Simulation summary

When Al2S3 (α, P61) is measured, the band gap is 4.1 eV (300 K). DFT-PBE gives aluminium sulphide (Al₂S₃) (R3̄) a theoretical energy band gap of 2.24 eV.

r2SCAN+rVV10 gives GeCdSeTe (P6̄m2) (in the GeZnSeTe lattice) a theoretical energy band gap of 0.00 eV.

SCAN predicts that ordered Hf₀.₂₅Ti₀.₇₅O₂ (C222) has a theoretical energy band gap of 2.67 eV.

DFT-PBE gives SnPb₃Te₄ (P4/mmm) ((001) in-plane biaxial strain of +2.4%) a theoretical energy band gap of 0.50 eV.

HSE06@PBE predicts that ordered Ge₁.₅Si₁.₅N₄ (P6̄) (+1.6% biaxial strain parallel to (0001), zero out-of-plane strain) has a theoretical energy band gap of 4.34 eV.

DFT (LDA) gives AlIn₂YN₄ (Pmm2) (remark: doubtful: the gap is so narrow that the bands may be crossed or inverted) a theoretical energy band gap of 0.07 eV.

HSE06@PBE predicts that rock salt sodium hydride (+2.4% strain along [001], no Poisson relaxation) has a theoretical energy band gap of 4.78 eV.

DFT-PBE predicts that a two-dimensional (2D) nanosheet of WSTe has a theoretical energy band gap of 1.20 eV.